crystal & symmetry & functional & photon energy at which transitions between bands give an ε2 of 1 for the best-conducting or the mean polarisation [eV] & energy of the lowest plasmon for the best-conducting or the mean polarisation [eV] \\
\hline
rocksalt thorium nitride & Fm-3m & r2SCAN, for the best-conducting or the mean polarisation & 1.28 & 2.72 \\